According to PBEsol, the band of the antisymmetric C-H stretch of CH3 bonded to N (mixed with the symmetric C-H stretch of CH3 bonded to C; the lower in wavenumber of 2 such; 2 modes per cell) at the reacting site after the step Hf(NEtMe)4 → Hf(NEtMe)3* + NEtMe* on bare β-Si3N4(0001) (1.5 nm² cell) (remark: such values missed their lab check in r2SCAN+rVV10; the product may have lower forms) has a harmonic wavenumber (intensity-weighted mean) of 2934 cm-1. At the PBEsol ΔSCF on r2SCAN+rVV10 geometries level, a Cl atom (bonded to 2 Zn of the surface) of reacted Cl2 (split into Cl (on Zn) and Cl (on O and Zn)) on bare amorphous InGaZnO4 (coverage 0.86 per nm²) (remark: not checked against measurements; one small patch, and a learned potential made the glass; other products may be lower) shows a core-level Cl 2p3/2 binding-energy shift (relative to Cl bonded to Cl in gaseous Cl2) of -2.91 eV. At the r2SCAN+rVV10//rev-vdW-DF2 level, the dissociation of adsorbed cyclo[C(CH3)(SiI3)CHCHCHCH] into adsorbed MeCp and SiI3 on the Si-terminated (011) surface of PtSi (lattice parameters b < a < c) (remark: the same calculation in rev-vdW-DF2 missed its lab check) shows an activation barrier from the adsorbed reactant of 1.30 eV and an energy of the transition state relative to the gas-phase reactant of -0.97 eV. According to LAK on r2SCAN geometries, an In atom (bonded to 5 O; 3.75 Å from the defect) at an O vacancy (charge +2; the missing O was bonded to 1 In and 4 Zn; nearest metals Zn at 2.0 Å, Zn at 2.0 Å, In at 2.3 Å, Zn at 2.8 Å and Zn at 2.9 Å) in amorphous In-Zn-O with In:Zn = 1:3 (remark: such values missed their lab check, which had only other elements; a learned potential made the glass) has a quadrupole coupling C_Q of ¹¹⁵In of -175 MHz. According to vdW-DF2, AlHMe2 adsorbed on bare Ru(0001) (coverage 0.99 × 10¹⁴ cm⁻², molecular state) (remark: the same calculation in r2SCAN+rVV10 missed its lab check; counts from the monomer, though the vapour can be largely dimers; at best metastable, as a reacted form is lower in r2SCAN+rVV10) has an adsorption energy (negative if bound) of -1.81 eV. According to r2SCAN, a Zn atom (bonded to 4 O at 1.89 to 2.01 Å) in a-InGaZnO (In:Ga:Zn = 1:1:2) (defect-free, melt-quenched sample 6) (remark: such values missed their lab check; a learned potential made the glass) has a quadrupole coupling C_Q of ⁶⁷Zn of -20.7 MHz and a field-gradient asymmetry η of 0.06. At the transition-state theory on r2SCAN+rVV10 level, the reaction O-H* + MoO2Cl2 → O-MoO2Cl* + HCl at a full inhibitor layer of chlorotrimethylsilane (bound by SiMe3Cl + H* → SiC3H9* + HCl; 2.7 per nm²), less one molecule per cell, on amorphous Al2O3 with 7.2 OH per 100 Å² of surface (1.11 nm² supercell, gas pressure 10 Pa) (remark: not checked against measurements; one patch of a glass that a learned potential made; the slab has a lower form; with estimated vibrations) shows a Arrhenius activation energy of the reaction from the adsorbed state (400 °C) of 1.10 eV, a log10 of the prefactor of the reaction from the adsorbed state in s⁻¹ (400 °C) of 13.2, a log10 of the rate constant of the reaction from the adsorbed state in s⁻¹ (400 °C) of 5.0, a log10 of the reverse rate constant in s⁻¹ (400 °C) of 8.7, a Arrhenius activation energy of desorption of the gaseous product (400 °C) of 0.35 eV and a log10 of the prefactor of desorption of the gaseous product in s⁻¹ (400 °C) of 15.6. According to scalar-relativistic r2SCAN, an isolated pair of neutral B and Ir atoms (lowest electronic state found, the interaction energy over the bare nuclei's repulsion) (remark: not checked against measurements) has a screening function (0.2 Å apart) of 0.221, a screening function (0.25 Å apart) of 0.169, a screening function (0.3 Å apart) of 0.133, a screening function (0.35 Å apart) of 0.105, a screening function (0.4 Å apart) of 0.0832 and a screening function (0.45 Å apart) of 0.0666. According to PBEsol ΔSCF on r2SCAN geometries, Ge_{Si}–H_{i} in low quartz (SiO2) (charge +1, atom: Ge with 4 O at 1.70 to 1.89 Å, part of the defect) (remark: such values missed their lab check) has a core-level Ge 2p binding-energy shift (relative to Ge on Si's site at charge 0) of 1.61 eV. According to DLPNO-CCSD(T)/CBS//B3LYP-D4 plus ωB97M-V/SMD solvation with no outer waters and a literature proton hydration energy, the aqueous equilibrium [Pb(H2PO4)(H2O)4]⁺ ⇌ [Pb(HPO4)(H2O)3] + H2O + H⁺ (ligand, in any protonation state: phosphate) (remark: the same calculation in ωB97M-V/SMD missed its lab check; the method's mean absolute error on like measurements is 4.4 log units) has a pKa at 25 °C of 3.1. At the PBEsol level, Cl in place of O in the a-Al2O3 stack between Mo(110) electrodes, with an added 6.2 O/nm² (at interface 1, 1.5 Å away from the last atomic plane of the electrode, bonded to 1×Al and 3×Mo, 8.9×10¹³ cm⁻²) (remark: one site in one model; includes a wider rearrangement of the stack; only its sign was checked against measurements) shows a shift of the electron barrier (positive if the effective work function rises) of -0.10 eV. At the PBE0-D3(BJ)/SMD//B3LYP-D4 level, the breaking of the Si-N bond of the SiN_x model cluster Si(OH)3-NHSiH3 by the H3PO4/H3O⁺ pair in water (with 3 extra water molecules treated explicitly, 1 mol L⁻¹ preassembled etchant, via an associative pathway) (remark: this method missed its lab check) shows a Gibbs energy of the reactant complex relative to the separated reactants (25 °C) of -1.6 kJ/mol, a Gibbs energy of the first transition state relative to the separated reactants (Si-O forms, 25 °C) of 28.2 kJ/mol, a Gibbs energy of the intermediate relative to the separated reactants (adduct, 25 °C) of -7.2 kJ/mol, a Gibbs energy of the second transition state relative to the separated reactants (Si-N breaks, 25 °C) of 10.6 kJ/mol and a Gibbs energy of the product complex relative to the separated reactants (25 °C) of -57.8 kJ/mol. According to HSE06-D3(BJ)//r2SCAN+rVV10 with a ωB97M-V cluster correction, the reaction Cl(g) + H* → HCl(g) (abstraction by a radical) at a surface Si atom on H-covered Si(110) (1.25 nm² cell) (remark: r2SCAN+rVV10 missed its lab check on barriers; no saddle was found) has an overall barrier (largest rise from any state to a later one, desorption included) of 0.17 eV. At the r2SCAN on r2SCAN+rVV10 geometries level, a free-standing (112) film of 5 cation layers cut from tetragonal (P42/nmc) ZrO2 (indexed on a 3.6 × 3.6 × 5.2 Å cell, bare, held to its symmetry) (remark: not checked against measurements; keeps its phase only while its symmetry is held) shows a surface energy (mean of both faces) of 1.75 J/m2, an energy relative to the bulk monoclinic (P21/c) phase of 887.7 meV per cation and a magnitude of the difference between its faces' vacuum levels of 0.00 eV. According to r2SCAN on HSE06 geometries, Pt_{Si}–C_{i} in Si (charge +1, spin 1/2, about Cs symmetry, nucleus: Pt with 5 Si at 2.40 to 2.68 Å, part of the defect, 3.6 Å from the atom with the most spin) (remark: transition-metal guests' couplings missed their lab check; in a test radical the isotropic part was over 25% off the all-electron value) has an isotropic ¹⁹⁵Pt hyperfine coupling a of -9.04 MHz and an axial ¹⁹⁵Pt hyperfine coupling b (A∥ = a + 2b) of 15.0 MHz. At the transition-state theory on r2SCAN+rVV10 level, the reaction HfCp(NMe2)3 → Hf(C5H5)(NMe2)2* + NMe2* (HfCp(NMe2)3 = (cyclopentadienyl)tris(dimethylamido)hafnium) at a full inhibitor layer of HCOOH (bound by HCOOH → CHO2* + ½ H2; 6.7 per nm²), less one molecule per cell, on bare Cu(111) surface (1.48 nm² supercell, gas pressure 10 Pa) (remark: not checked against measurements; the inhibitors move aside, over an unknown barrier; the product can fall back, so it assumes a further step that takes 1 s; with estimated vibrations) shows a log10 of the net rate per site in s⁻¹, ignoring competing reactions (150 °C) of -0.9, a log10 of the net rate per site in s⁻¹, ignoring competing reactions (250 °C) of -2.3 and a log10 of the net rate per site in s⁻¹, ignoring competing reactions (350 °C) of -4.6.